compound; space group; case; functional; remark; result
zinc blende Si0.5Ge0.5; -; P(Ge)–Sb(Si), an ordered alloy, charge +1, spin 1/2, about C3v symmetry, nucleus: P with 3 Si at 2.29 Å and 1 Sb at 2.76 Å, part of the defect and with the most spin; HSE; -; "spin density integrated over the atom's Voronoi cell 0.255 electrons; site-projected net spin of s character (PAW sphere) 0.027 electrons; p-projected spin magnetization within the atom's PAW sphere 0.127 electrons; atomic d spin population ρd (PAW sphere) 0.004 electrons"
H-capped Si(110) with H bonded 1:1 to the top-layer Si atoms; -; "O atom (in HO4Ru; bonded to Ru, and to Si of the surface; O-Ru 2.05 Å, O-surface Si 1.61 Å; one of 2 alike) of reacted RuO4 (split into HO3Ru (with H from the slab, on Si) and O (on Si)), adsorbed at a surface density of 0.80 × 10¹⁴ per cm²"; r2SCAN on r2SCAN+rVV10 geometries; other products may be lower; "Bader effective charge of oxygen in the ground state -1.29 e; Bader charge on O in the core-hole state, including the charge of the hole -0.81 e; screening electrons gained by the adsorbate with the core hole (Bader count, which overstates charge transfer) 0.53; difference between the highest and lowest initial-state O 1s shifts of like atoms 0.28 eV"
MgO; Fm-3m; N on O's site next to Sc on Mg's site, charge 0, C4v symmetry, local vibrational mode: the only one, mainly a stretch of Sc-N; HSE06 at r2SCAN's lattice; its lab check passed, but had no case like this; ν_harm 754 cm-1
rearranged form of bare β-Si3N4(0001); -; one impact of a neutral 25 eV C atom, incident along the normal, on a line that passes 1.78 Å from N 0.8 Å below the top and 0.46 Å from Si 1.9 Å below the top, slab at 0 K, depths below the host's highest atom, negative above it; r2SCAN molecular dynamics; one trajectory, not a mean; "projectile depth d(t = 20.5 fs) 0.68 angstrom; projectile depth d(t = 26.3 fs) 0.37 angstrom; projectile depth d(t = 74.5 fs) -1.11 angstrom; projectile depth d(t = 171.4 fs) -2.43 angstrom; projectile depth d(t = 292.5 fs) -0.96 angstrom; projectile depth d(t = 450.8 fs) -1.46 angstrom"
amorphous indium gallium oxide with an atomic In:Ga ratio of 3:1; -; "O atom (bonded to 2 In and 1 Ga; 2.24 Å from the defect) at an O vacancy holding one H (charge +1; as H on metal; the missing O was bonded to 3 In and 1 Ga; nearest metals In at 2.0 Å, In at 2.1 Å, Ga at 2.1 Å, In at 2.7 Å and Ga at 3.7 Å)"; HSE06 on r2SCAN geometries; "such values missed their lab check; a learned potential made the glass"; ¹⁷O quadrupolar coupling constant C_Q 6.66 MHz
individual cobalt adatom on a two-monolayer pseudomorphic silver film on Mo(110); -; -; GGA-PBEsol; "not checked against measurements; probably depends on the cell's size; the added element's arrangement is assumed"; lowest hopping diffusion barrier 0.374 eV
tetragonal Os2Al3; No. 139; freestanding 1.1 nm thick membrane with (110) surface orientation, made, 5 atomic layers thick, [1-10] transport direction, T = 300 K; PBEsol on rescaled r2SCAN geometries; not checked against measurements; "ballistic conductance per unit width 8.06 G₀/nm; conductance per unit cross-section in the ballistic limit 0.569 ×10¹⁵ S/m²; specific ballistic conductance (G/A) divided by its bulk value 0.982; electrical conductivity normalized to the bulk value for the same constant relaxation time 0.558"
Cu in place of one Si atom 2.6 Å below the Si/Ti-terminated Ti5Si3(0001) surface; -; -; r2SCAN+rVV10 on rescaled rev-vdW-DF2 geometries; "the same calculation in rev-vdW-DF2 missed its lab check on pure metals; the slab may have a lower magnetic state"; "formation energy of substitutional Cu on the Si site (referenced to the elemental solids) 2.00 eV; E_segr from a like site at 5.1 Å depth to this site (negative if exothermic) -0.21 eV"
(11-20) face of 4H-SiC, initially bare, after uptake of 22.4 F per square nanometre; -; 1.07 nm² surface cell; r2SCAN+rVV10; "a rebuilt layer, which a real surface needn't reach; from a provisional projection"; "avg. ICOHP(Si–C) before modification (intact back bonds, lifted surface Si bound to 3 added F) -9.28 eV; ICOHP_avg of retained Si–C back bonds following the modification step (lifted surface Si coordinated by 3 introduced F) -7.22 eV"
an extra Ni atom in amorphous GeS2; -; charge -1, Fermi level at mid-gap, mean over cells' lowest sites; HSE06 on r2SCAN geometries; "not checked against measurements; a learned potential made the glass; the guest binds to a flaw of the glass in some cells; the glass settled further in some cells"; E_sol vs. isolated Ni atom -3.64 eV
clean (2×2)-reconstructed GaAs(111)B surface; -; neutral O atom on As's site, 1.66 nm² surface cell; r2SCAN+rVV10; "includes a rearrangement of the surface; the dopant has lost some of that site's bonds"; "mean length of the O atom's bonds to the host (in an adatom's place) 1.85 Å; mean length of the O atom's bonds to the host (in the top atomic layer (a site that bears an adatom)) 2.00 Å"
S on As's site near the interface of Al2O3 on As-terminated In0.5Ga0.5As(001); -; 4.0 Å into the In0.5Ga0.5As from interface 1, the upper As-terminated (001) face of In0.5Ga0.5As against Al2O3; TASK; "one site in one model; shallow levels aren't counted"; stable charge state q for EF anywhere in the In0.5Ga0.5As band gap 1 e
a-Si2N2O; -; reaction Si-O + H2S → Si-SH + H-O of one molecule with one Si-O bond, attack on Si bonded to 1 O and 3 N, cleaving one typical 1.61 Å bond to O that bridges 2 Si at 163°; rev-vdW-DF2 on r2SCAN+rVV10 geometries; "barely checked against measurements; a learned potential made the glass; other bonds change too; probably about 0.2 eV too low, to judge by coupled cluster on molecules; the highest of 2 saddles; includes the molecule's move from another atom, where it may react more easily; a higher saddle may lie on the way"; E_act with respect to the molecule's most favorable state next to the bond 2.56 eV
α-cristobalite SiO2(101) with 4.9 single Si-OH groups per nm²; -; "reaction O-Zr(MeCp)2(OMe)* + O3 → O-Zr(MeCp)(OMe)(MeCpO3)* (oxidant's insertion; following O-H* + Zr(MeCp)2Me(OMe) → O-Zr(MeCp)2(OMe)* + CH4; the grafted Zr is bonded to one O of the surface), 1.63 nm² surface cell"; r2SCAN+rVV10; not checked against measurements; "precursor-state adsorption energy before reaction (negative = bound) -0.73 eV; product energy referenced to the separated reactants -1.05 eV; energy of reaction from isolated reactants to product, at the best site identified -1.13 eV"
perovskite SrZrO3 with 1 Nb for Zr and 1 N for O in 8 formula units; -; lowest arrangement found, stress-free, space group P1, pseudocubic axes a ≤ b ≤ c; LDA; "not checked against measurements; includes local shifts around the defects"; "mean polar off-centring of zirconium along the a axis 0.003 angstrom; average b-axis polar displacement of zirconium atoms 0.003 angstrom; mean polar off-centring of zirconium along the c axis 0.014 angstrom"
amorphous In-Ga-Zn-O (In:Ga:Zn = 1:1:4); -; "Ga atom (with a share of the trapped electrons; neighbours O at 1.92, 1.93 and 1.94 Å; nearest metal Zn at 2.49 Å; 1.62 Å from the defect) at an O vacancy holding one H (charge -1; as H on metal; the missing O was bonded to 1 Ga and 2 Zn; nearest metals Ga at 1.6 Å, Zn at 1.7 Å, Zn at 2.3 Å, Zn at 3.1 Å and Zn at 3.2 Å)"; r²SCAN; "such values missed their lab check; a learned potential made the glass; metals trap two of the electrons, and in HSE06 such forms are almost never as stable as charge +1"; "nuclear quadrupole coupling constant C_Q of ⁷¹Ga -23.3 MHz; asymmetry parameter of the nuclear quadrupole interaction 0.34"
Si dangling bond back-bonded to two Si and one O near the SiO2/Si(001) interface; -; 1.2 Å into the Si from interface 1, total charge 0, reaction: Si-H → bare Si + H on a nearby anion; r2SCAN + harmonic transition-state theory; "one path at one site in one model; the products have a lower arrangement; only H's modes are counted; no tunnelling; the same calculation in HSE06 missed its lab check"; "reverse H/D kinetic isotope effect at 125 °C 4.5; reverse H/D kinetic isotope effect at 400 °C 2.5"
*Si3H8 + *Br → *SiH3SiH2SiH2 + *HBr on MoSi2(10-11) (hexagonal, Si-terminated); -; -; harmonic transition-state theory on r2SCAN+rVV10//rev-vdW-DF2; "the same calculation in rev-vdW-DF2 missed its lab check on barriers; a bond is so stretched that an adsorbate may be little more than its pieces"; log10 of the reverse rate constant in s⁻¹ at 300 °C, per site at unit coverages -1.0
aluminium nitride; -; O(N)–Ti(Al), charge -1, spin 3/2, about C1 symmetry, nucleus: Ti with 3 N at 2.06 to 2.21 Å and 1 O at 2.16 Å, part of the defect and with the most spin; DD-PBE0 on HSE06 geometries; -; spin density integrated over the atom's Voronoi cell 1.902 electrons
amorphous In-Zn oxide (In:Zn = 1:5); -; O atom (neighbours Zn at 1.93 Å (which has 4 O), Zn at 1.96 Å (4 O), Zn at 1.99 Å (4 O), Zn at 2.28 Å (4 O)), defect-free, quenched sample 4, 1 eV broadening, energy scale calibrated to ZnO's measured peak; LAK with a full core hole on r2SCAN geometries; "such values missed their lab check; a learned potential made the glass"; "O K-edge onset energy (σ = 0.25 Mb) 531.61 eV; center of mass of the O K-edge XAS spectrum between 528 and 548 eV 538.75 eV; energy of the 1st of 3 peaks in the oxygen K-edge X-ray absorption spectrum 533.4 eV; E_peak (O K-edge XAS, 2nd of 3 peaks) 538.0 eV; energy position of peak 3 of 3 in the O K-edge absorption spectrum 540.5 eV"
H–Ge(100)(2×1) with one Ge–H bond per dimer atom; -; "Si atom (in Cl5Si2; bonded to 2 Cl and Si, and to Ge of the surface) of the adsorbed product of the step Ge-H* + Si2Cl6 → Ge-Si(SiCl3)Cl2* + HCl (SiCl3 = trichlorosilyl), adsorbed at a surface density of 0.78 × 10¹⁴ per cm²"; HSE06 ΔSCF on r2SCAN+rVV10 geometries; "its lab check passed, but had no case like this; the product may have lower forms"; Si 2p3/2 BE (vs. E_vac of the adsorbate-free surface, one-point calibration to experiment) 106.34 eV
unsupported (201) nanosheet comprising 8 cationic layers of antipolar Pbca-HfO2; -; Miller indices referred to a 10.0 × 5.2 × 5.0 Å cell, 3 H2O adsorbed per 74 Å² surface cell on each side; r2SCAN+rVV10; "not checked against measurements; sensitive to the arrangement of H"; "d_1,2 (cation layers numbered from the higher-E_vac surface) 1.661 angstrom; d_2,3 (cation layers numbered from the higher-E_vac surface) 1.834 angstrom; d_3,4 (cation layers numbered from the higher-E_vac surface) 1.754 angstrom; d_4,5 (cation layers numbered from the higher-E_vac surface) 1.787 angstrom; d_5,6 (cation layers numbered from the higher-E_vac surface) 1.755 angstrom; d_6,7 (cation layers numbered from the higher-E_vac surface) 1.830 angstrom"
cubic ScAl; No. 221; freestanding 1.07 nm thick membrane with (111) surface orientation, made, conduction along [10-1] at 300 K, 11 layers of atoms, each face ending in aluminum; PBEsol on rescaled r2SCAN geometries; not checked against measurements; "ballistic conductance per unit width 4.85 G₀/nm; conductance per unit cross-section in the ballistic limit 0.353 ×10¹⁵ S/m²; specific ballistic conductance (G/A) divided by its bulk value 0.926; electrical conductivity normalized to the bulk value for the same constant relaxation time 0.550"
Cu(P(CH3)3)(acac) adsorbed on Al-terminated θ-CuAl2(001) precovered with 5.5 C2H5 per nm²; -; 1.83 nm² cell, acac: acetylacetonate; r2SCAN+rVV10//rev-vdW-DF2; "the same calculation in rev-vdW-DF2 missed its lab check on clean surfaces; the surface itself rearranges; an adsorbed state may be short-lived; it may split as it lands; a bond is so stretched that an adsorbate may be little more than its pieces; the clean surface was searched harder than the layer; it binds differently on the clean surface"; change in adsorption energy relative to the clean surface (positive = weaker binding) 3.16 eV